Simulation summary

compound  space group  case  theory  remark  result
α-cristobalite SiO2(101) terminated by 4.9 non-geminal single silanol groups per nm²  -  reaction O-SiPh(OMe)2* + H2O + H2O → O-SiPh(OH)(OMe)* + MeOH + H2O (co-reactant's ligand exchange; following O-H* + SiPh(OMe)3 → O-SiPh(OMe)2* + MeOH; the grafted Si is bonded to one O of the surface), 1.63 nm² supercell  rev-vdW-DF2//r²SCAN+rVV10  not checked against measurements  ΔE_coads, both molecules before reaction, negative means bound -1.26 eV; energy of the separated products relative to the separated reactants 0.06 eV; reaction energy from separated reactants to separated products, best site found -0.03 eV; energy change from separated reactants to products still adsorbed on the surface -0.96 eV; total desorption energy of the two gaseous products 1.02 eV
InGaZnO4  P2/m  Si on Ga's site next to interstitial O, Ga and Zn ordered in rows, charge 0, spin 1/2, about C1 symmetry, nucleus: O with 1 Si at 1.70 Å and 1 Zn at 1.93 Å, part of the defect and with the most spin  HSE06 hybrid DFT  this charge is never the stable one  atomic p spin population ρ_p (PAW sphere) 0.451 electrons